Computed values

r2SCAN+rVV10 predicts that rhombohedral K₄Po₂Te (space group No. 166) has a V/N of 44.7 Å^3/atom.

r2SCAN+rVV10 gives tetragonal Si(CN₂)₂ (space group No. 118) a V/N of 18.6 Å^3/atom.

r2SCAN predicts that Ba2MgSi2O7 (space group C2/c) has a V/N of 14.9 Å^3/atom.

r2SCAN predicts that SrMgPF (space group P4/nmm) has a V/N of 19.8 Å^3/atom.